Calculated properties

At the r2SCAN+rVV10 + harmonic transition-state theory on rescaled rev-vdW-DF2 geometries and vibrations level, hydrogen in-diffusion at the Mo/Si-terminated tetragonal MoSi2(110) surface (most weakly bound H of a 9.3 atoms/nm² adlayer (5 per cell), others left on the surface, from its most stable site ≤2.15 Å deep to the most stable one 2.15–4.3 Å deep, no tunneling) (remark: not checked against measurements) shows a log10 of the rate constant in s⁻¹ (200 °C) of 6.4, a log10 of the rate constant in s⁻¹ (300 °C) of 7.6 and a log10 of the rate constant in s⁻¹ (400 °C) of 8.4.
According to DFT-PBEsol, Nb_5 cluster on α-cristobalite SiO2(101) with 4.9 single silanols per nm² (most stable cluster geometry obtained, surface reaction not included) (remark: the same calculation in r2SCAN+rVV10 missed its lab check; may include a change of the surface itself; rests on an intact structure that is metastable against reacting with the surface) has a binding energy per atom against isolated adatoms (positive if bound) of 3.81 eV, an energy to detach one atom as an isolated adatom of 5.36 eV, an energy per atom relative to the bulk metal of 2.85 eV and an energy to split into adsorbed clusters of 3 and 2 atoms of 4.84 eV.
According to hybrid DFT (HSE06), a complex of a Hf-for-La substitution and a vacancy on the O sublattice (HfLa–VO) in hexagonal La2O3 (P-3m1) (charge 0, spin 1/2, on the O site with 4 La at a mean 2.39 Å, about Cs symmetry, nucleus: La with 7 O at 2.37 to 2.88 Å, 3.75 Å from the atom with the most spin, mean of 2 alike) (remark: this charge is never the stable one) has a net spin on the atom (in its Voronoi cell) of 0.038 electrons, a net p spin on the atom (in its PAW sphere) of 0.001 electrons, a net d spin on the atom (in its PAW sphere) of 0.016 electrons and a net f spin on the atom (in its PAW sphere) of 0.005 electrons.
At the r2SCAN + T-matrix and Boltzmann transport level, W on C's site in 4H-SiC (P63mc) (4H polytype, hexagonal (h) C site, charge +3, 1 unpaired electron, W relaxed off the site, like an interstitial beside a vacancy, no free-carrier scattering, 1e20 defects/cm³, averaged over directions) (remark: this method missed its lab check on dopants that give free carriers; the defect's scattering is probably a little low; leaves out scattering by the defect's spin or reorientation) shows a lattice thermal conductivity at 200 K of 120 W/(m K), a lattice thermal conductivity at 400 K of 70.5 W/(m K) and a lattice thermal conductivity at 600 K of 54.6 W/(m K).
According to r2SCAN+rVV10, the reaction SiH3* → SiH2* + H* (decomposition of an adsorbed fragment; the group's H moves to a surface N atom that is two bonds from its site, and its Si atom bonds to a surface In atom that is three or more bonds from its site) at two bonded surface atoms (In-H and N-SiH3) on otherwise clean InN(10-10) surface (periodic surface cell, 1.61 nm²) (remark: this method missed its lab check on barriers) has an activation barrier of 1.22 eV.
At the harmonic transition-state theory on r2SCAN+rVV10//rev-vdW-DF2 level, the reaction Hf(NH2)CpCl2* → Hf(NH2)Cl2* + (Cp)* on Hf/N-terminated HfN(100) (remark: the same calculation in rev-vdW-DF2 missed its lab check on barriers; close to its periodic image, so may depend on the cell's size) shows a log10 of the forward rate constant in s⁻¹ (200 °C) of 5.9, a log10 of the forward rate constant in s⁻¹ (300 °C) of 7.3, a log10 of the forward rate constant in s⁻¹ (400 °C) of 8.3 and a log10 of the backward rate constant in s⁻¹ (300 °C, per site at unit coverages) of 9.5.
At the PBEsol ΔSCF on r2SCAN+rVV10 geometries level, a surface Zr atom (bonded to 5 O, and to O of the adsorbate; 1.0 Å below the adsorbate-free surface's top heavy atom) beside intact adsorbed acetone on clean monoclinic ZrO2(-111) surface (adsorption density 0.75 nm⁻²) (remark: its lab check passed, but had no case like this; a bond of the surface opens; less sure for a transition metal in a compound) shows a core-level Zr 3d5/2 binding-energy shift (relative to the substrate's own line) of -0.27 eV.
At the transition-state theory on PBEsol with r2SCAN+rVV10's prefactor level, a single Mn adatom on Zn(0001) (remark: the same calculation in r2SCAN+rVV10 missed its lab check on barriers; functionals disagree on its spin; the prefactor is assumed, and may be tenfold off) shows a rate per path of exchange with a surface atom (25 °C) of 1300 s⁻¹, a rate per path of exchange with a surface atom (100 °C) of 86000 s⁻¹, a rate per path of exchange with a surface atom (250 °C) of 1e+07 s⁻¹ and a rate per path of exchange with a surface atom (400 °C) of 1.5e+08 s⁻¹.
At the HSE06 on r2SCAN+rVV10 geometries level, P21/c Hf0.25Zr0.75O2 with 3.12% of the cations replaced by Ti (zero pressure, one Zr24Hf7TiO64 SQS) (remark: not checked against measurements) shows a calculated band gap (counting any defect levels) of 4.67 eV.
At the DFT (r2SCAN) level, an O atom (bonded to 1 In and 2 Ga; 3.60 Å from the defect) at two interstitial H from a split H2 (charge 0; as one H on metal and a hydroxyl; the metals nearest to either H are Zn at 1.6 Å, Ga at 2.5 Å, Zn at 2.5 Å, Ga at 3.2 Å and In at 3.7 Å) in amorphous InGaZnO4 of low density (4.75 g/cm³) (remark: such values missed their lab check; a learned potential made the glass) shows a quadrupole coupling C_Q of ¹⁷O of 5.64 MHz and a field-gradient asymmetry η of 0.55.
At the r2SCAN molecular dynamics level, the recoil ejection of HfCl from the surface of amorphous HfO2 with 6.7 OH per nm², then modified (added HCl: 0.8 per nm²) (one trajectory at 0 K in a 1.19 nm² cell, HfCl recoiling as a unit along the outward normal with 20.41 eV, with 6 Hf-O bonds to the surface and Hf 3.26 Å under the highest atom, departing fragment: kicked atoms with clinging ligands, less any broken away) (remark: may be off, as the trajectory didn't conserve energy well; a learned potential made the glass) shows a force pulling the departing fragment back (at 328.33 fs) of 1.21 eV/Å.
At the RPBE//rev-vdW-DF2 level, the surface reaction Ir(hfac)(CO)2* -> Ir(hfac)(CO)* + CO* over the (211) facet of Ir precovered with 7.7 O per nm² (1.82 nm² cell, hfac: hexafluoroacetylacetonate) (remark: the barrier may be far too high, as the path may not begin at the reactant's lowest pose; the reactant is unbound in this method, so this means little) shows an activation barrier from the adsorbed reactant of 1.11 eV.